Calculations on a pair of substitutional copper (replacing iridium) and interstitial nitrogen atoms in iridium (Ir) [#225] (supercell size: 108 sites) with RPBE on rescaled r2SCAN geometries (remark: not checked against measurements) yield a binding energy of the lowest-energy configuration found (positive = attractive) of 0.179 eV.
Calculations on Cd on the Ta site in tantalum mononitride (TaN) [#187] (chemical potentials bounded by the elemental phases or spontaneous vacancy formation, competing compounds not considered) with RPBE on r2SCAN geometries (remark: not checked against measurements; a structure wasn't relaxed in its final electronic state) yield a solution energy of Cd under Ta-rich conditions, relative to bulk Cd of 5.23 eV and a solution energy of Cd under N-rich conditions, relative to bulk Cd of 3.34 eV.
Calculations on the gas-phase ligand-exchange reaction ReF₆ + SiH₃N(CH₃)₂ → Re(N(CH₃)₂)F₅ + SiH₃F with PW6B95-D3(BJ) on a saddle from the learned potential OrbMol-v2 (remark: not checked against measurements; DFT didn't confirm this saddle; strong spin-orbit coupling is left out) yield a saddle-point electronic energy relative to the reactant asymptote on the doublet potential energy surface of -26.8 kJ mol⁻¹.
With RPBE, we obtain for phosphorus at the coincidence-lattice interface between the (111) face of Cu and the (0001) face of Ti (one solute atom per 0.66 nm², with Ti strained -0.6% and -0.6% to fit a 4:3 surface-cell match at 30° rotation) (remark: the same calculation in r2SCAN missed its lab check; an idealized interface, with no sites tried inside the Ti; the conductor would break within itself first) a Rice-Wang strengthening energy per solute atom (positive = strengthening, negative = embrittling), solute remaining on the Ti surface of -1.56 eV.
With RPBE, we obtain for B diffusion along the Σ11 (113)[1-10] symmetric tilt grain boundary in bcc W (remark: the same calculation in r2SCAN missed its lab check) an E_a along [11̄0], with any defect formation energy included of 2.20 eV, an E_a along [332̄], with any defect formation energy included of 5.24 eV, a change in diffusion activation energy from bulk to boundary (direction of lowest activation energy) of 0.63 eV and a Q_gb − Q_v + E_seg (minimum over directions, E_seg < 0 for segregation) of -3.49 eV.
With DFT (r2SCAN), we obtain for O diffusing interstitially in vanadium disilicide (VSi₂) [#180] (O adjacent to 1 Si and 2 V at the highest saddle for diffusion parallel to the (001) plane) an O Bader charge of -1.53 e and a V_Bader(O) of 9.0 Å³.
With HISS, we obtain for a Ge dangling bond (backed by two Si and one Ge) with N in place of the Ge near the interface of SiO2 on relaxed Si0.5Ge0.5(001) (0.5 Å into the Si0.5Ge0.5 from interface 2) (remark: one site in one model; shallow levels aren't counted) a stable charge state q at E_F = E_V (Si₀.₅Ge₀.₅) of 0.00 e and an equilibrium charge state with E_F at the conduction band edge of Si₀.₅Ge₀.₅ of -1 e.
With harmonic transition-state theory on RPBE//rev-vdW-DF2, we obtain for the surface reaction N₂H₄(ads) → 2 NH₂(ads) on Mo(110) with C₆H₆ preadsorbed at a coverage of 1.7 nm⁻² (A = 1.75 nm²) (remark: any barrier to entering the layer is left out) a log10 of the reactive sticking coefficient at 300 °C, neglecting site blocking by the layer of -1.8.
Calculations on the Si–Si oxidation reaction between the HO₂⁻ anion and the SiF₃–SiH₂SiH₃ molecular cluster model of silicon in water (3 extra explicit H2O, [etchant] = 1 M, multistep oxidation pathway) with DLPNO-CCSD(T)/CBS//B3LYP-D4 plus ωB97M-V/SMD solvation (remark: this method missed its lab check; another path, with a much lower barrier, may be taken instead) yield a Gibbs free energy barrier at 25 °C (largest rise from the reactants or any preceding minimum) of 75.7 kJ mol⁻¹ and a base-10 logarithm of the per-bond Eyring rate in s⁻¹ at 25 °C and an etchant concentration of 1 mol L⁻¹ of -0.5.
With ωB97X-D3(BJ), we obtain for an intermediate of the gas-phase ligand exchange Ir(hfac)(CO)2 + Si2H6 → IrH(CO)2 + CF3C(O)CHC(CF3)OSiH2SiH3 (singlet, whose only reacting bonds are the old Ir-O and the new Ir-H; hfac: hexafluoroacetylacetonate) a ΔS with respect to the free reactants at 298 K and 1 bar of -161.7 J/(mol K), an Ir–Si bond length (additional bond between the reactants) of 2.36 Å, an Ir–Si Mayer BO (additional inter-reactant bond) of 0.89 and a Σq_Hirshfeld (atoms of reactant 1) of 0.14 e.
Calculations on a La–Si defect pair (La_Zr–Si_Zr) in m-zirconium oxide (charge 0, spin 1/2, about C1 symmetry, nucleus: La with 8 O at 2.22 to 2.94 Å, part of the defect, 4.59 Å from the atom with the most spin) with DD-PBE0 on HSE06 geometries (remark: a lower, rearranged state exists; the isotropic part lacks core polarization) yield a ¹³⁹La isotropic hyperfine coupling constant of 21.0 MHz and a lanthanum-139 axial hyperfine parameter b (with A∥ = a + 2b) of 9.67 MHz.
With r2SCAN on HSE06 geometries, we obtain for Mn on the Ti site in tetragonal strontium titanium oxide [#140] (charge -2, spin 5/2, about Ci symmetry, nucleus: Mn with 6 O at 2.08 to 2.09 Å, part of the defect and with the most spin) (remark: some of the distortion may be the host's own) a N↑ − N↓ in the atom's Voronoi cell of 4.375 electrons.
Calculations on the reaction O-H* + Ti(NMe2)4 → O-Ti(NMe2)3* + HNMe2 (first ligand exchange) on Si(100)-(2×1), with one OH and one H on each dimer, and every OH on the same side of the row (1.18 nm² cell) with r2SCAN+rVV10 (remark: its k-points omit Γ, so the gap may be too wide) yield an E_LUMO − E_vac of the slab after reaction, with any gaseous byproduct removed of -2.79 eV.
Calculations on the gas-phase conversion of W(NH₂)₂Br₃ to W(NH₂)₃Br₂ via protonolysis by NH₃ with release of HBr with ωB97X-D3(BJ) yield a ΔS‡ (298 K, 1 bar, doublet path, vs. separated reactants) of -150.9 J/(mol K) and a vibrational zero-point component of Δ‡H on the doublet PES referenced to the separated reactants of -6.8 kJ mol⁻¹.
Calculations on a Fe interstitial defect in molybdenite (molybdenum(IV) sulfide) [#194] (chemical potentials referenced to the elemental phases) with hybrid DFT (HSE06) (remark: a lower state may be missing; a hybrid suits this metal reservoir poorly; not checked against measurements) yield an E_f(q = +2, E_F = E_VBM) of 0.19 eV.
With optB88-vdW//rev-vdW-DF2, we obtain for the reaction N2H4* → NH2NH* + H* on Rh(111) precovered with 1.3 (Cp) per nm² (1.57 nm² cell) (remark: the same calculation in rev-vdW-DF2 missed its lab check on clean surfaces' barriers; any barrier to entering the layer is left out) a transition-state energy relative to the gas-phase reactant of -0.50 eV.
With DFT (r2SCAN), we obtain for a free-standing 0.58 nm diameter [100] nanowire of HfSi2 [Cmcm] (6 atoms per repeat, as Hf2Si4, 300 K, current along the wire) (remark: not checked against measurements; magnetic here, unlike the bulk, perhaps spuriously; another spin state competes) a ballistic Landauer conductance of 3.47 G₀, a specific ballistic conductance G_b/A of 1.01 ×10¹⁵ S/m², a conductance per unit cross section relative to bulk in the ballistic limit of 2.77, a ratio of electrical conductivity to that of the bulk for a common constant relaxation time of 2.07 and a majority-spin fraction of the ballistic conductance of 42 %.
With HISS, we obtain for a near-interface Ga dangling bond (three N neighbours) with an extra O, SiO₂ on polar-face Al₀.₂₅Ga₀.₇₅N (in Al₀.₂₅Ga₀.₇₅N, 0.6 Å from the metal-polar Al₀.₂₅Ga₀.₇₅N(0001)/SiO₂ interface (no. 1)) (remark: one site in one model; the site was built around H, so may be tight; a lower structure may be missing; the passivant doesn't stay bonded at the defect; the defect moves or rebonds away from this site; not checked against measurements) an energy required to remove the O atom to a free neutral atom at fixed defect charge +1 of 2.55 eV and a binding energy relative to an isolated O atom (positive if bound) with the Fermi level at the valence band maximum of Al₀.₂₅Ga₀.₇₅N of 2.55 eV.
With DFT (r2SCAN), we obtain for an O atom (bonded to 1 In and 2 Ga; 3.66 Å from the defect) at an O vacancy (charge 0; the missing O was bonded to 1 In and 2 Ga; nearest metals In at 1.5 Å, Ga at 1.8 Å, Ga at 2.5 Å, Ga at 3.0 Å and Ga at 3.6 Å) in amorphous In-Ga mixed oxide with a molar In-to-Ga ratio of 1:1 (remark: not checked against measurements; a learned potential made the glass; with the core hole its sign may differ) an O 1s BE shift (initial state only) vs. mean O BE of the defect-free film of 0.38 eV and an initial-state oxygen 1s core-electron binding energy minus that of the same atom without the defect of 0.08 eV.
Calculations on subsurface interstitial F under the Ru(10-10) surface (1.4 F atoms/nm², most stable site up to 2.15 Å deep) with RPBE on rescaled rev-vdW-DF2 geometries (remark: the same calculation in rev-vdW-DF2 missed its lab check on pure metals; a host atom moved far off its site) yield a ΔE_abs(F) vs. HF(g) − ½ H₂(g) (< 0 exothermic) of 4.70 eV and a ΔE vs. F(ads) of 5.10 eV.
Calculations on planar-constrained hexagonal h-Al₀.₇₅Sc₀.₂₅N doped with Zr on 6.25% of cation sites and charge-balanced by 2.08% cation vacancies (in-plane lattice fixed to that of wurtzite (0001) at -2% biaxial strain, one Al₃₂Sc₁₂Zr₃N₄₈ special quasirandom structure) with DFT (r2SCAN) (remark: not checked against measurements) yield a unit-cell dimension a of 3.213 Å and a cell parameter c of 4.653 Å.
With ωB97M-V//r2SCAN+rVV10, we obtain for the reaction H2O(g) → OH* + H* (dissociative adsorption) at two atoms of one trimer (bare As and bare As) on GaAs (111)B (clean, 2x2 reconstruction) (surface supercell of 1.66 nm²) (remark: r2SCAN+rVV10 missed its lab check on barriers) a barrier height referenced to the adsorbed state of 2.85 eV, a transition state energy with respect to the isolated reactants of 2.59 eV and an effective energy barrier (largest climb from any state to any later state on the path) of 2.85 eV.
Calculations on a Ga–Ge defect pair (Ga_Al–Ge_Al) in w-aluminum nitride (charge 0, spin 1/2, about Cs symmetry, nucleus: Al with 4 N at 1.89 to 1.91 Å, 2.93 Å from the atom with the most spin, mean of 2 alike) with hybrid DFT (HSE06) (remark: this charge is never the stable one) yield a ²⁷Al C_Q of -1.74 MHz, a quadrupolar asymmetry parameter η_Q of 0.28, a N↑ − N↓ in the atom's Voronoi cell of 0.031 electrons, a net s-electron spin within the atom's projector augmented-wave sphere of -0.001 electrons and an atomic d spin population ρ_d (PAW sphere) of 0.003 electrons.
With DD-PBE0 on HSE06 geometries, we obtain for a N–Zn defect pair (N_O–Zn_In) in c-indium sesquioxide (charge +2, spin 1, on the In site with 6 O at a mean 2.19 Å, about C1 symmetry, nucleus: In with 5 O at 2.10 to 2.17 Å, 2.64 Å from the atom with the most spin) a C_Q(¹¹⁵In) of 221 MHz and a N↑ − N↓ in the atom's Voronoi cell of 0.017 electrons.